{"formula": "free-standing (001) slab of polar orthorhombic (Pca21) Hf0.5Zr0.5O2 with 6 cation layers", "case": "polar axis c, Hf and Zr in alternate planes, 1×2 cell, with 2 × (OH⁻ added on the positive face and H⁺ added on the negative face), doped with 2 Gd for Hf and 1 O vacancy per 53 Å² cell, dopants in the outermost cation layer at the polarization's negative face", "xc": "LDA on r²SCAN+rVV10 geometries", "remark": "the same calculation in r2SCAN+rVV10 missed its lab check; the doped film is only metastable with the dopants in the middle", "E_seg vs. mid-film position (negative = favourable) [eV per Gd]": -0.568}
{"formula": "M-phase (P21/c) HfO2 (-111) film with 6 layers of metal ions and vacuum on both sides", "case": "no surface passivation, Gd incorporated on Hf sites of the second cation layer from the top, 2 per 44 Å² cell along with 1 oxygen vacancy", "xc": "r²SCAN on r²SCAN+rVV10 geometries", "remark": "the same calculation in r2SCAN+rVV10 missed its lab check", "E_seg vs. mid-film position (negative = favourable) [eV per Gd]": -0.336}
{"formula": "M-phase (P21/c) ZrO2 (-111) film with 6 layers of metal ions and vacuum on both sides", "case": "no surface passivation, Gd incorporated on Zr sites of the second cation layer from the top, 2 per 44 Å² cell along with 1 oxygen vacancy", "xc": "one-shot HSE06 on r²SCAN+rVV10 orbitals and geometries", "remark": "the same calculation in r2SCAN+rVV10 missed its lab check", "E_seg vs. mid-film position (negative = favourable) [eV per Gd]": -0.337}